The reaction Si-O + H2 → Si-H + H-O of one molecule with one Si-O bond in hybrid organosilica glass (SiCOH) with CH₂ substituted for one in four bridging oxygens (simulation cell Si₃₂C₁₆O₄₈H₃₂) (at one 1.63 Å bond picked for a low transition state, with the attacked Si bonded to 3 O and 1 C, and the leaving O to 2 Si at an angle of 138° to the bond) was studied in r2SCAN+rVV10 (remark: barely checked against measurements; the glass is a bond-switching model; probably about 0.2 eV too low, to judge by coupled cluster on molecules), where its E_TS (vs. free gas + empty glass) equals 2.17 eV and its E_a (from the molecule's lowest state next to the bond) equals 2.28 eV. Within HSE06-D3(BJ)//r2SCAN+rVV10, the reaction Ru(tmm)(CO)3 → Ru(tmm)(CO)2* + CO (Ru(tmm)(CO)3 = tricarbonyl(trimethylenemethane)ruthenium) at a full inhibitor layer of dichlorodimethylsilane (bound by SiMe2Cl2 + H* → SiC2H6Cl* + HCl; 2.6 per nm²), less one molecule per cell, on amorphous Si₃N₄, surface groups: 4.3 NH₂/nm² + 4.3 NH/nm² (1.16 nm² cell) (remark: not checked against measurements; an unconfirmed saddle; its edge-sharing tetrahedra may be unusually reactive; one patch of a glass that a learned potential made; the slab has a lower form) is found to have an E_TS − E(separated reactants) of 1.24 eV, a ΔE‡ (from the adsorbed state) of 1.86 eV and a transition-state energy difference between the inhibited and uninhibited surfaces (inhibited − uninhibited, each at its best site) of 0.40 eV. Within optB88-vdW//r2SCAN+rVV10, the reaction Ru(EtCp)2 → C14H17Ru* + H* (by C-H scission; Ru(EtCp)2 = bis(ethylcyclopentadienyl)ruthenium) at a full inhibitor layer of butanal (bound by butanal → C4H7O* + ½ H2; 5.9 per nm²) on clean molybdenum (110) surface (1.54 nm² cell) (remark: not checked against measurements; a higher saddle may lie on the way; the inhibitors move aside, over an unknown barrier) is found to have an E_TS − E(separated reactants) of 2.44 eV, a ΔE‡ (from the adsorbed state) of 3.22 eV and a transition-state energy difference between the inhibited and uninhibited surfaces (inhibited − uninhibited, each at its best site) of 4.93 eV. The reaction O-H* + MoCl5 → O-MoCl4* + HCl at a full inhibitor layer of aniline (bound by aniline + OH* → C6H6N* + H2O; 4.2 per nm²) on amorphous HfO2 with 6.7 OH per nm² (1.19 nm² cell) was studied in rev-vdW-DF2//r2SCAN+rVV10 (remark: not checked against measurements; one patch of a glass that a learned potential made), where its E_TS − E(separated reactants) equals 2.11 eV, its transition-state energy difference between the inhibited and uninhibited surfaces (inhibited − uninhibited, each at its best site) equals 3.74 eV, its reaction energy to the adsorbed products, relative to the separated reactants equals 0.54 eV and its ΔE_rxn (separated reactants → separated products) equals 0.91 eV. Within r2SCAN+rVV10, the reaction O-H* + WOCl4 → O-WOCl3* + HCl on a-Al₂O₃ (7.2 OH/nm²) (1.11 nm² cell) (remark: this method missed its lab check on barriers; a higher saddle may lie on the way; one patch of a glass that a learned potential made; other bonds change too; the slab has a lower form) is found to have an E_TS − E(separated reactants) of -1.37 eV. The reaction Zr(NMe2)4 → Zr(NMe2)3* + NMe2* (Zr(NMe2)4 = tetrakis(dimethylamido)zirconium) at a full inhibitor layer of butanethiol (bound by BuSH → C4H9* + S* + ½ H2; 2.7 per nm²) on clean tungsten (110) surface (1.48 nm² cell) was studied in optB88-vdW//r2SCAN+rVV10 (remark: not checked against measurements; from a constrained structure, not a true saddle; the inhibitors move aside, over an unknown barrier; the top may be a constrained point on the way into the layer), where its E_TS − E(separated reactants) equals -0.06 eV, its ΔE‡ (from the adsorbed state) equals 0.91 eV and its transition-state energy difference between the inhibited and uninhibited surfaces (inhibited − uninhibited, each at its best site) equals 3.06 eV. The reaction Ru(EtCp)(dmpd) → Ru(dmpd)* + EtCp* (Ru(EtCp)(dmpd) = (2,4-dimethylpentadienyl)(ethylcyclopentadienyl)ruthenium) at a full inhibitor layer of butylphosphonic acid (bound by BuPO3H2 → PC4H10O3* + ½ H2; 5.6 per nm²) on bare TiN(100) surface (1.78 nm² cell) was studied in optB88-vdW//r2SCAN+rVV10 (remark: not checked against measurements; a surface atom is drawn up, over an unknown barrier; from a constrained structure, not a true saddle; its electronic state is in doubt), where its E_TS − E(separated reactants) equals 10.54 eV, its ΔE‡ (from the adsorbed state) equals 11.15 eV and its transition-state energy difference between the inhibited and uninhibited surfaces (inhibited − uninhibited, each at its best site) equals 10.35 eV. Within optB88-vdW//r2SCAN+rVV10, the reaction Hf(OtBu)4 → C16H35HfO4* + H* (by C-H scission; Hf(OtBu)4 = tetrakis(tert-butoxo)hafnium) at a full inhibitor layer of acetylacetone (enol) (bound by Hacac → C5H7O2* + ½ H2; 2.5 per nm²) on bare Ru(0001) (1.57 nm² cell) (remark: not checked against measurements; the inhibitors move aside, over an unknown barrier) is found to have an E_TS − E(separated reactants) of 0.69 eV, a ΔE‡ (from the adsorbed state) of 2.18 eV, a transition-state energy difference between the inhibited and uninhibited surfaces (inhibited − uninhibited, each at its best site) of 2.41 eV and a reaction energy to the adsorbed products, relative to the separated reactants of 0.51 eV. Within rev-vdW-DF2//r2SCAN+rVV10, the reaction O-H* + Hf(NO3)4 → O-Hf(NO3)3* + HNO3 at a full inhibitor layer of (dimethylamino)trimethylsilane (bound by SiMe3(NMe2) + H* → SiC3H9* + C2H7N; 2.8 per nm²) on a-SiO₂ (4.1 OH/nm²) (1.45 nm² cell) (remark: not checked against measurements; one patch of a glass that a learned potential made; the slab has a lower form) is found to have an E_TS − E(separated reactants) of 1.78 eV, a ΔE‡ (from the adsorbed state) of 2.34 eV, a transition-state energy difference between the inhibited and uninhibited surfaces (inhibited − uninhibited, each at its best site) of 2.02 eV, a reaction energy to the adsorbed products, relative to the separated reactants of 1.63 eV and a ΔE_rxn (separated reactants → separated products) of 1.60 eV. The reaction O-H* + Ru(EtCp)2 → O-Ru(EtCp)* + EtCpH (Ru(EtCp)2 = bis(ethylcyclopentadienyl)ruthenium) at a full inhibitor layer of acetylacetone (enol) (bound by Hacac + OH* → C5H7O2* + H2O; 3.1 per nm²), less one molecule per cell, on amorphous Ta2O5 with 4.7 OH per nm² (1.27 nm² cell) was studied in rev-vdW-DF2//r2SCAN+rVV10 (remark: not checked against measurements; a lower path may exist; one patch of a glass that a learned potential made; the slab has a lower form), where its E_TS − E(separated reactants) equals 1.46 eV, its ΔE‡ (from the adsorbed state) equals 2.43 eV and its transition-state energy difference between the inhibited and uninhibited surfaces (inhibited − uninhibited, each at its best site) equals 1.19 eV. The reaction Si-O + HCl → Si-Cl + H-O of one molecule with one Si-O bond in phosphosilicate glass with one P to eight Si (modelled as Si32P4O74) (at one 1.63 Å bond picked for a low transition state, with the attacked Si bonded to 4 O, and the leaving O to 2 Si at an angle of 127° to the bond) was studied in r2SCAN+rVV10 (remark: barely checked against measurements; the glass is a bond-switching model; probably about 0.2 eV too low, to judge by coupled cluster on molecules), where its E_TS (vs. free gas + empty glass) equals 0.58 eV and its E_a (from the molecule's lowest state next to the bond) equals 0.95 eV. The reaction O-[C5H13O2Si]* + Hf(NMe2)4 → O-Hf(NMe2)3* + [C5H13O2Si]NMe2 (Hf(NMe2)4 = tetrakis(dimethylamido)hafnium) at a full inhibitor layer of trimethoxy(propyl)silane (bound by Si(nPr)(OMe)3 + H* → SiC5H13O2* + CH4O; 2.0 per nm²) on a-TiO₂ (4.1 OH/nm²) (1.46 nm² cell) was studied in HSE06-D3(BJ)//r2SCAN+rVV10 (remark: not checked against measurements; from a constrained structure, not a true saddle; one patch of a glass that a learned potential made), where its E_TS − E(separated reactants) equals 0.08 eV and its ΔE‡ (from the adsorbed state) equals 1.04 eV. The reaction Si-O + HF → Si-F + H-O of one molecule with one Si-O bond in a-SiO₂ with OH:Si = 1:6 (Si₃₆O₇₅H₆ cell) (at one 1.61 Å bond picked as typical, with the attacked Si bonded to 4 O, and the leaving O to 2 Si at an angle of 156° to the bond) was studied in r2SCAN on r2SCAN+rVV10 geometries (remark: barely checked against measurements; the glass is a bond-switching model; probably about 0.2 eV too low, to judge by coupled cluster on molecules; the attacked bond doesn't fully break), where its E_TS (vs. free gas + empty glass) equals 1.17 eV and its E_a (from the molecule's lowest state next to the bond) equals 1.25 eV. The reaction Hf(MeCp)2Me2 → C14H19Hf* + H* (by C-H scission; Hf(MeCp)2Me2 = dimethylbis(methylcyclopentadienyl)hafnium) on clean platinum (111) surface (1.07 nm² cell) was studied in RPBE//r2SCAN+rVV10 (remark: r2SCAN+rVV10 missed its lab check on barriers; a lower path may exist; its electronic state is in doubt), where its E_TS − E(separated reactants) equals 1.58 eV. Within r2SCAN+rVV10, the reaction [C6H6N]* + SiH2I2 → I* + [C6H6N]SiH2I at a full inhibitor layer of aniline (bound by aniline → C6H6N* + ½ H2; 5.4 per nm²) on bare Cu(111) (1.48 nm² cell) (remark: not checked against measurements; a lower path may exist; from a constrained structure, not a true saddle) is found to have an E_TS − E(separated reactants) of 4.58 eV and a ΔE‡ (from the adsorbed state) of 4.87 eV. Within r2SCAN on r2SCAN+rVV10 geometries, the reaction Si-N + HF → Si-F + H-N of one molecule with one Si-N bond in a-SiOCN (11 at.% H, Si₄₀O₄₀N₁₈C₁₀H₁₄ supercell) (at one 1.73 Å bond picked for a low transition state, with the attacked Si bonded to 3 O and 1 N, and the leaving N to 1 H and 2 Si at angles of 116° and 116° to the bond) (remark: barely checked against measurements; the glass is a bond-switching model; probably about 0.2 eV too low, to judge by coupled cluster on molecules; the highest of 2 saddles) is found to have an E_TS (vs. free gas + empty glass) of 0.01 eV and an E_a (from the molecule's lowest state next to the bond) of 0.71 eV. The reaction N-H* + MoOF4 → N-MoOF3* + HF on AlN(0001), with NH2 on three in four of the top Al atoms and NH3 on the rest (1.00 nm² cell) was studied in optB88-vdW//r2SCAN+rVV10 (remark: r2SCAN+rVV10 missed its lab check on barriers; an unconfirmed saddle; other bonds change too; the polar slab has an unscreened field; the saddle may be that of another motion), where its E_TS − E(separated reactants) equals -0.36 eV. Within ωB97M-V//r2SCAN+rVV10, the ligand transfer F* + NbCl5 → Cl* + NbFCl4, which hands Cl to a top Zn atom (originally bonded to 4 F and 1 O) on fluorinated wz-ZnO(10-10), 11.9 F nm⁻² (1.34 nm² cell) (remark: r2SCAN+rVV10 missed its lab check on barriers; a higher saddle may lie on the way; a lower path may exist; much of the barrier may be the way back from a partly reacted state; the surface is metastable, as it has a lower form) is found to have a transition-state energy vs. reactants at infinite separation of -1.47 eV, an energy barrier of the back reaction from the adsorbed products of 0.51 eV and an overall barrier including desorption (largest rise from any state to a later one) of 1.17 eV. Within ωB97M-V//r2SCAN+rVV10, the reaction O-H* + MoO2Cl2 → O-MoO2Cl* + HCl at a full inhibitor layer of acetylacetone (enol) (bound by Hacac + OH* → C5H7O2* + H2O; 3.0 per nm²) on hydroxylated m-ZrO₂(-111) with 4.5 bridging OH/nm² (1.33 nm² cell) (remark: not checked against measurements) is found to have an E_TS − E(separated reactants) of 0.33 eV, a ΔE‡ (from the adsorbed state) of 1.27 eV, a transition-state energy difference between the inhibited and uninhibited surfaces (inhibited − uninhibited, each at its best site) of 2.48 eV, a reaction energy to the adsorbed products, relative to the separated reactants of -0.58 eV and a ΔE_rxn (separated reactants → separated products) of -0.12 eV. The reaction B-O + HF → B-F + H-O of one molecule with one B-O bond in borophosphosilicate glass with three B and two P to 14 Si (modelled as Si28B6P4O75) (mean over 3 typical bonds) was studied in PBE0-D3(BJ) on r2SCAN+rVV10 geometries (remark: barely checked against measurements; the glass is a bond-switching model; probably about 0.2 eV too low, to judge by coupled cluster on molecules; at some sites the attacked bond doesn't fully break), where its E_TS (vs. free gas + empty glass) equals 0.96 eV and its E_a (from the molecule's lowest state next to the bond) equals 1.40 eV. Within r2SCAN+rVV10, the reaction Si-O + NH3 → Si-NH2 + H-O of one molecule with one Si-O bond in organosilicate glass (SiCOH) with one methyl group to three Si (modelled as Si30C10O55H30) (at one 1.61 Å bond picked as typical, with the attacked Si bonded to 4 O, and the leaving O to 2 Si at an angle of 132° to the bond) (remark: barely checked against measurements; the glass is a bond-switching model; probably about 0.2 eV too low, to judge by coupled cluster on molecules) is found to have an E_TS (vs. free gas + empty glass) of 1.63 eV and an E_a (from the molecule's lowest state next to the bond) of 1.99 eV. The reaction [C4H9S]* + Ru(tmm)(CO)3 → [C4H9S]Ru(tmm)(CO)2* + CO (Ru(tmm)(CO)3 = tricarbonyl(trimethylenemethane)ruthenium) at a full inhibitor layer of butanethiol (bound by BuSH → C4H9S* + H*; 5.1 per nm²) on bare C54-TiSi2(001) (1.57 nm² cell) was studied in r2SCAN+rVV10 (remark: not checked against measurements; a structure isn't fully relaxed; from a constrained structure, not a true saddle; the slab has a lower form), where its E_TS − E(separated reactants) equals 4.31 eV and its ΔE‡ (from the adsorbed state) equals 4.73 eV. The reaction Si-O + HF → Si-F + H-O of one molecule with one Si-O bond in amorphous Si₄₀O₇₀ cell representing SiOₓ at x = 1.75 (mean over 3 typical bonds) was studied in r2SCAN on r2SCAN+rVV10 geometries (remark: barely checked against measurements; the glass is a bond-switching model; probably about 0.2 eV too low, to judge by coupled cluster on molecules; at some sites the attacked bond doesn't fully break; at some sites a higher saddle may lie on the way), where its E_TS (vs. free gas + empty glass) equals 1.15 eV and its E_a (from the molecule's lowest state next to the bond) equals 1.47 eV. The reaction Si-H + HBr → Si-Br + H2 of one molecule with one Si-H bond in a-SiN:H with 20 at.% H (Si₄₄N₆₂H₂₆ model) (mean over 3 typical bonds) was studied in rev-vdW-DF2 on r2SCAN+rVV10 geometries (remark: barely checked against measurements; the glass is a bond-switching model; probably about 0.2 eV too low, to judge by coupled cluster on molecules; many such bonds gave no path), where its E_TS (vs. free gas + empty glass) equals 1.59 eV and its E_a (from the molecule's lowest state next to the bond) equals 0.69 eV.